r²SCAN run on Ge (space group Fd-3m), (111)[-1-12] shear loading, all other σij = 0 (remark: past the first instability in r2SCAN) finished: minimum Ge–Ge distance at maximum stress among atoms that are neighbors in the unstrained crystal = 2.41 Å, longest Ge–Ge bond length at peak stress (bonds as defined in the unstrained crystal) = 2.57 Å